First-principles data

Compound & System & Method & Remark & In 3d5/2 binding energy (referenced to the vacuum level of the adsorbate-free surface, calibrated to one measured line) [eV] \\
\hline
fluorinated bixbyite In2O3(111), with 3.4 bridging F per nm² & surface In atom (bonded to 5 O, and to Cl of the adsorbate; 1.3 Å below the adsorbate-free surface's top heavy atom) beside reacted SiMe3Cl (split into C3H9FSi (with F from the slab, with no bond to the surface) and Cl (on In)), coverage 0.56 per nm² & HSE06 ΔSCF on r²SCAN+rVV10 geometries & its lab check passed, but had no case like this; its calibration, in a metal, may not carry over; other products may be lower & 450.09 \\